First-principles data

## an N vacancy with added F near the interface of Al2O3 on GaN(0001), 0.9 Å into the GaN from interface 2, the N face, (000-1), of GaN against Al2O3
hybrid DFT (HSE06) results
remark: one site in one model; shallow levels aren't counted
stable charge state q at E_F = E_V (GaN): 2 e
stable charge state at the CBM of GaN: 0.00 e

## Ga dangling-bond site backed by three N and substituted with Ge, near the interface of Si3N4 on the polar orientations of GaN, 0.6 Å into the GaN from interface 1, the Ga face, (0001), of GaN against Si3N4
hybrid DFT (HSE06) results
remark: one site in one model; shallow levels aren't counted
stable charge state q at E_F = E_V (GaN): 2 e
stable charge state at the CBM of GaN: 0.00 e

## V_O + 2F defect close to the SiO2/GaN(1-100) interface, 0.7 Å into the amorphous SiO2 from interface 1
DFT (r2SCAN) results
remark: one site in one model; shallow levels aren't counted
stable charge state q at E_F = E_V (GaN): 1 e
stable charge state at the CBM of GaN: 0.00 e

## vacant O site near the boundary between HfO2 and GaN(0001), 0.8 Å into the amorphous HfO2 from interface 1, the Ga face, (0001), of GaN against HfO2
DFT (r2SCAN) results
remark: one site in one model; shallow levels aren't counted; includes a wider rearrangement of the stack; a lower structure may be missing
stable charge state q at E_F = E_V (GaN): 2 e
stable charge state at the CBM of GaN: 0.00 e